Calculated properties

beta-silicon nitride, substitutional As impurity at the N site (As_N), charge -1, spin 1/2, on the N site with 3 Si at a mean 1.74 Å, about C1 symmetry / r2SCAN on HSE06 geometries (remark: this charge is never the stable one) / net unpaired spin on all arsenic atoms combined 0.00 electrons / net unpaired spin on all nitrogen atoms combined 0.36 electrons / net unpaired spin on all silicon atoms combined 0.64 electrons
ZB gallium(III) arsenide, vacancy–H complex (V_As–H_i), charge -1, spin 1/2, about C1 symmetry / PBEsol on HSE06 geometries (remark: this charge is never the stable one) / net unpaired spin on all arsenic atoms combined 0.39 electrons / net unpaired spin on all gallium atoms combined 0.55 electrons / net unpaired spin on all hydrogen atoms combined 0.06 electrons
4H-silicon carbide, As–O complex (As_Si–O_i), 4H polytype, charge 0, spin 1/2, on the quasi-cubic site of Si, about C1 symmetry / PBEsol on HSE06 geometries (remark: this charge is never the stable one; probably depends on the cell's size) / net unpaired spin on all arsenic atoms combined 0.01 electrons / net unpaired spin on all carbon atoms combined 0.32 electrons / net unpaired spin on all oxygen atoms combined 0.01 electrons / net unpaired spin on all silicon atoms combined 0.66 electrons
monoclinic hafnium dioxide (No. 14), substitutional As impurity at the Hf site (As_Hf), charge -2, spin 1/2, about C1 symmetry / DD-PBE0 on HSE06 geometries (remark: this charge is never the stable one) / net unpaired spin on all arsenic atoms combined 0.61 electrons / net unpaired spin on all hafnium atoms combined 0.06 electrons / net unpaired spin on all oxygen atoms combined 0.33 electrons
wurtzite ZnO (P63mc), As on O's site, charge 0, spin 1/2, about Cs symmetry / PBEsol on HSE06 geometries / net unpaired spin on all arsenic atoms combined 0.44 electrons / net unpaired spin on all oxygen atoms combined 0.33 electrons / net unpaired spin on all zinc atoms combined 0.23 electrons
low quartz (silicon dioxide), As–vacancy complex (As_Si–V_Si), charge 0, spin 1/2, about C1 symmetry / DD-PBE0 on HSE06 geometries / net unpaired spin on all arsenic atoms combined 0.00 electrons / net unpaired spin on all oxygen atoms combined 1.00 electrons / net unpaired spin on all silicon atoms combined 0.00 electrons
diamond cubic silicon, As–N complex (As_Si–N_i), charge +1, spin 1/2, about C1 symmetry / DD-PBE0 on HSE06 geometries (remark: this charge is never the stable one) / net unpaired spin on all arsenic atoms combined 0.01 electrons / net unpaired spin on all nitrogen atoms combined 0.02 electrons / net unpaired spin on all silicon atoms combined 0.97 electrons